First-principles data

compound & space group & case & method & remark & result \\
\hline
CuGeNO & Pmc21 & (010) surface, 6.7 Å film & DFT (PBEsol) & - & computed minimum direct band gap 0.918 eV \\
trigonal IrSF & P3m1 & 2D form, 4 layers & rev-vdW-DF2 & doubtful & E$_{vac}$ − E$_F$ 4.08 eV \\
monoclinic YZr$_2$Zn$_9$ & C2/m & substitutional Ta on the Zr site, 1 in 6 & DFT (PBEsol) & - & near-Fermi-level density of states (DOS, window half-width ≈ 0.4 eV) 0.646 states/eV per atom \\
tetragonal LaCuIrGe$_2$(100) surface & I$\bar{4}$m2 & 8.3 Å film & hybrid DFT (HSE06) & doubtful: it includes the strain energy of another functional's geometry & E$_{surf}$ 1.17 J m⁻² \\
hexagonal Sc$_3$FeGa$_3$Sn$_2$(10$\bar{1}$0) surface & P$\bar{6}$2m & 18.0 Å film & DFT (PBEsol) & - & E$_{surf}$ 1.08 J m⁻² \\
monoclinic ordered KTe$_{0.5}$Se$_{1.5}$ & P2$_1$/c & - & PET-OMAD-S (machine-learned potential) & - & E$_{form}$ -0.65 eV per atom \\
YScAuAg & - & (110) film, about 10 Å thick, with Zn for the outermost Ag & MS0 & - & near-Fermi-level density of states (DOS, window half-width ≈ 0.2 eV) 0.869 states/eV per atom \\
monoclinic V$_7$Mo$_2$(100) surface & C2/m & 13.5 Å film & DFT (r2SCAN) & - & E$_{vac}$ − E$_F$ 3.81 eV \\
cubic PtCu$_3$ & Pm$\bar{3}$m & neutral Cu monovacancy, 32-atom cell, Cu-rich & MACE-MPA-0 (machine-learned potential) & - & formation energy 1.21 eV \\
monoclinic V$_2$Sn$_2$S$_3$Se$_5$ & Cm & 2D form, 2 layers & rVV10 & - & magnetic moment per atom 0.06 μB/atom \\
orthorhombic Y$_4$Au$_3$Al & Pmm2 & - & DFT (PBEsol) & - & near-Fermi-level density of states (DOS, window half-width ≈ 0.4 eV) 0.845 states/eV per atom \\
tetragonal InAl$_2$P$_2$Sb(100) surface & I$\bar{4}$m2 & 4.1 Å film & DFT (PBEsol) & - & computed minimum direct band gap 1.369 eV \\